[r2SCAN] Er3Cu4Sn4 [No. 71]: states at the Fermi level per eV per atom of its element (Er 5d) = 0.34, states at the Fermi level per eV per atom of its element (Cu 3d) = 0.062, states at the Fermi level per eV per atom of its element (Sn 5s) = 0.011, states at the Fermi level per eV per atom of its element (Sn 5p) = 0.16
[r2SCAN] SrPd2Si [Pmmn]: states at the Fermi level per eV per atom of its element (Sr 4d) = 0.24, states at the Fermi level per eV per atom of its element (Pd 4d) = 0.20, states at the Fermi level per eV per atom of its element (Si 3p) = 0.49
[r2SCAN] Sc8Co2In [No. 12]: states at the Fermi level per eV per atom of its element (Sc 3d) = 0.79, states at the Fermi level per eV per atom of its element (Co 3d) = 0.35, states at the Fermi level per eV per atom of its element (In 5s) = 0.011, states at the Fermi level per eV per atom of its element (In 5p) = 0.27
[r2SCAN] CePt2Zn [No. 194]: states at the Fermi level per eV per atom of its element (Ce 5d) = 0.63, states at the Fermi level per eV per atom of its element (Ce 4f) = 3.18, states at the Fermi level per eV per atom of its element (Pt 5d) = 0.18, states at the Fermi level per eV per atom of its element (Zn 3d) = 0.010
[r2SCAN] LuNi4Cd [F-43m]: states at the Fermi level per eV per atom of its element (Lu 5d) = 0.20, states at the Fermi level per eV per atom of its element (Lu 4f) = 0.004, states at the Fermi level per eV per atom of its element (Ni 3d) = 0.83, states at the Fermi level per eV per atom of its element (Cd 4d) = 0.006
[r2SCAN] Cu3Ag [P4/mmm]: states at the Fermi level per eV per atom of its element (Cu 3d) = 0.092, states at the Fermi level per eV per atom of its element (Ag 4d) = 0.050
[r2SCAN] Cr3GaC [No. 63]: states at the Fermi level per eV per atom of its element (Cr 3d) = 0.76, states at the Fermi level per eV per atom of its element (Ga 4s) = 0.028, states at the Fermi level per eV per atom of its element (Ga 4p) = 0.29, states at the Fermi level per eV per atom of its element (C 2p) = 0.13
[r2SCAN] TaNbIr6 [No. 123]: states at the Fermi level per eV per atom of its element (Ta 5d) = 0.11, states at the Fermi level per eV per atom of its element (Nb 4d) = 0.14, states at the Fermi level per eV per atom of its element (Ir 5d) = 0.30
[r2SCAN] CaCrFeP2 [I-4m2]: states at the Fermi level per eV per atom of its element (Ca 3d) = 0.074, states at the Fermi level per eV per atom of its element (Cr 3d) = 0.35, states at the Fermi level per eV per atom of its element (Fe 3d) = 0.38, states at the Fermi level per eV per atom of its element (P 3p) = 0.080
[r2SCAN+rVV10] SrZnSb2 [No. 139]: states at the Fermi level per eV per atom of its element (Sr 4d) = 0.13, states at the Fermi level per eV per atom of its element (Zn 3d) = 0.001, states at the Fermi level per eV per atom of its element (Sb 5s) = 0.012, states at the Fermi level per eV per atom of its element (Sb 5p) = 0.16
[r2SCAN+rVV10] La8Ir3PdTe4 [No. 166]: states at the Fermi level per eV per atom of its element (La 5d) = 1.01, states at the Fermi level per eV per atom of its element (La 4f) = 0.097, states at the Fermi level per eV per atom of its element (Ir 5d) = 0.11, states at the Fermi level per eV per atom of its element (Pd 4d) = 0.055, states at the Fermi level per eV per atom of its element (Te 5s) = 0.015, states at the Fermi level per eV per atom of its element (Te 5p) = 0.23
[r2SCAN] MgZnGa2 [No. 62]: states at the Fermi level per eV per atom of its element (Zn 3d) = 0.012, states at the Fermi level per eV per atom of its element (Ga 4s) = 0.092, states at the Fermi level per eV per atom of its element (Ga 4p) = 0.28
[r2SCAN] La5Zn3 [No. 140]: states at the Fermi level per eV per atom of its element (La 5d) = 0.97, states at the Fermi level per eV per atom of its element (La 4f) = 0.11, states at the Fermi level per eV per atom of its element (Zn 3d) = 0.009
[r2SCAN+U] Ba3Mn2WO9 [No. 164]: states at the Fermi level per eV per atom of its element (Ba 5d) = 0.00, states at the Fermi level per eV per atom of its element (Mn 3d) = 0.092, states at the Fermi level per eV per atom of its element (W 5d) = 0.006, states at the Fermi level per eV per atom of its element (O 2p) = 0.017
[r2SCAN] Ca3Pt2P4 [No. 12]: states at the Fermi level per eV per atom of its element (Ca 3d) = 0.23, states at the Fermi level per eV per atom of its element (Pt 5d) = 0.31, states at the Fermi level per eV per atom of its element (P 3p) = 0.35
[r2SCAN+rVV10] Y4IrTe2Se [No. 10]: states at the Fermi level per eV per atom of its element (Y 4d) = 0.77, states at the Fermi level per eV per atom of its element (Ir 5d) = 0.15, states at the Fermi level per eV per atom of its element (Te 5s) = 0.010, states at the Fermi level per eV per atom of its element (Te 5p) = 0.091, states at the Fermi level per eV per atom of its element (Se 4p) = 0.067
[r2SCAN+rVV10] Bi3As [No. 160]: states at the Fermi level per eV per atom of its element (Bi 6s) = 0.011, states at the Fermi level per eV per atom of its element (Bi 6p) = 0.072, states at the Fermi level per eV per atom of its element (As 4s) = 0.011, states at the Fermi level per eV per atom of its element (As 4p) = 0.10
[r2SCAN] La2Ir4Sn3Ge [No. 115]: states at the Fermi level per eV per atom of its element (Ge 4p) = 0.50
[r2SCAN] Ti6NbIr5 [No. 71]: states at the Fermi level per eV per atom of its element (Ti 3d) = 0.50, states at the Fermi level per eV per atom of its element (Nb 4d) = 0.27, states at the Fermi level per eV per atom of its element (Ir 5d) = 0.27
[r2SCAN] BaAu5In2 [No. 71]: states at the Fermi level per eV per atom of its element (Ba 5d) = 0.46, states at the Fermi level per eV per atom of its element (Au 5d) = 0.070, states at the Fermi level per eV per atom of its element (In 5s) = 0.12, states at the Fermi level per eV per atom of its element (In 5p) = 0.49
[r2SCAN] Mg3Pd2Au3 [No. 47]: states at the Fermi level per eV per atom of its element (Pd 4d) = 0.25, states at the Fermi level per eV per atom of its element (Au 5d) = 0.074
[r2SCAN] Ba3In5 [No. 63]: states at the Fermi level per eV per atom of its element (Ba 5d) = 0.38, states at the Fermi level per eV per atom of its element (In 5s) = 0.022, states at the Fermi level per eV per atom of its element (In 5p) = 0.33
[r2SCAN] TiNbPdAl [P4mm]: states at the Fermi level per eV per atom of its element (Ti 3d) = 0.73, states at the Fermi level per eV per atom of its element (Nb 4d) = 0.42, states at the Fermi level per eV per atom of its element (Pd 4d) = 0.13, states at the Fermi level per eV per atom of its element (Al 3p) = 0.18
[r2SCAN] Fe4CoPt3 [No. 139]: states at the Fermi level per eV per atom of its element (Fe 3d) = 1.10, states at the Fermi level per eV per atom of its element (Co 3d) = 0.60, states at the Fermi level per eV per atom of its element (Pt 5d) = 0.31